Calculated properties

formula; space group; functional; result
Mg6Rh5Au; Cmmm; r²SCAN; E_form -0.52 eV atom⁻¹
SrLa2GeN4; Cmcm; r²SCAN; "principal component of the electric field gradient at the strontium site -2.06 ×10²¹ V/m²; EFG asymmetry parameter η at the Sr site 0.75; abs(C_Q) for Sr 15.2 MHz; frequency of the uppermost Sr NQR line 2.41 MHz; principal component of the electric field gradient at the lanthanum site -2.79 ×10²¹ V/m²; EFG asymmetry parameter η at the La site 0.44"
Sr3Co2TaO9; C2; r2SCAN+U; "Bader partial charge averaged over Sr sites 1.64 e; Bader partial charge averaged over Co sites 1.75 e; Bader partial charge averaged over Ta sites 2.95 e; Bader partial charge averaged over O sites -1.26 e"
C16H12N2S2; P2_1/m; r2SCAN+rVV10; "valence-band hole effective mass at an angle of 13° to a 1.4 mₑ; m*_h,b 3.2 mₑ; m_h* (13° from c*) 7.5 mₑ"